DFT results

hydrogen-covered silicon (001)-2×1 surface with its in-plane lattice parameter changed by +3.0%, neutral N atom on Si's site, 2.51 nm² supercell | HSE06-D3(BJ)//r2SCAN+rVV10 (remark: r2SCAN+rVV10 missed its lab check; includes a rearrangement of the surface; the dopant has lost some of that site's bonds) | E(layer 2) − E(layer 9) -1.16 eV | ΔE_seg (L9 → L6), <0 favourable -0.16 eV